Computed values

Within DD-r2SCANH, Be2Se3Zn (Cc) is found to have a calculated minimum vertical band gap of 4.351 eV. Within r2SCAN, CdMg2O3 (P4/nmm) is found to have a calculated minimum vertical band gap of 2.173 eV.